Calculated properties

We ran DD-PBE0 on HSE06 geometries on the H_{i}–Sn_{Ga} pair in wurtzite GaN (charge +1, spin 1/2, about Cs symmetry) (remark: this charge is never the stable one) and found that its total spin population on the Ga atoms is 0.06 electrons, its total spin population on the H atoms is 0.05 electrons, its total spin population on the N atoms is 0.50 electrons and its total spin population on the Sn atoms is 0.38 electrons.

We ran DD-PBE0 on HSE06 geometries on the V_{Ga}–Hf_{Ga} pair in monoclinic Ga2O3 (charge 0, spin 1, on the Ga site with 4 O at a mean 1.84 Å and the Ga site with 4 O at a mean 1.84 Å, about C2h symmetry) and found that its total spin population on the Ga atoms is -0.03 electrons, its total spin population on the Hf atoms is 0.00 electrons and its total spin population on the O atoms is 2.03 electrons.

When the H_{i}–V_{P} pair in cubic GaP (charge -1, spin 1/2, about Cs symmetry) is calculated with r2SCAN on HSE06 geometries, the total spin population on the Ga atoms is 0.56 electrons, the total spin population on the H atoms is 0.08 electrons and the total spin population on the P atoms is 0.36 electrons.

When Ga on Sn's site next to interstitial H in rutile SnO2 [P42/mnm] (charge +1, spin 1/2, about C1 symmetry) is calculated with DD-PBE0 on HSE06 geometries, the total spin population on the Ga atoms is -0.01 electrons, the total spin population on the H atoms is 0.00 electrons, the total spin population on the O atoms is 1.02 electrons and the total spin population on the Sn atoms is -0.01 electrons.

We ran r2SCAN on HSE06 geometries on a vacancy of O in InGaZnO4 [P2/m] (Ga and Zn ordered in rows, charge +1, spin 1/2, on the O site with 3 In and 1 Zn at a mean 2.12 Å, about Cs symmetry) (remark: this charge is never the stable one) and found that its total spin population on the Ga atoms is 0.02 electrons, its total spin population on the In atoms is 0.39 electrons, its total spin population on the O atoms is 0.48 electrons and its total spin population on the Zn atoms is 0.10 electrons.

We ran r2SCAN on HSE06 geometries on the La_{Hf}–Ga_{Hf} pair in ordered Hf0.5Zr0.5O2 [Pc, no. 7] (polar orthorhombic phase, Hf and Zr in alternate (001) planes, charge -1, spin 1/2, about C1 symmetry) (remark: this charge is never the stable one) and found that its total spin population on the Ga atoms is -0.01 electrons, its total spin population on the Hf atoms is -0.01 electrons, its total spin population on the La atoms is 0.02 electrons, its total spin population on the O atoms is 1.00 electrons and its total spin population on the Zr atoms is -0.01 electrons.